TaRh3Si (C2/m) was studied in r²SCAN, where its net magnetization equals 0.0 μ_B/atom. In$_{4}$B (P2/m) was studied in r²SCAN, where its net magnetization equals 0.0 μ_B/atom. Sn3BN5 (P21/m) was studied in r²SCAN, where its net magnetization equals 0.0 μ_B/atom. Pb$_{2}$NiSi$_{2}$O$_{7}$Br (P4bm) was studied in HSE06, where its net magnetization equals 0.0 μ_B/atom.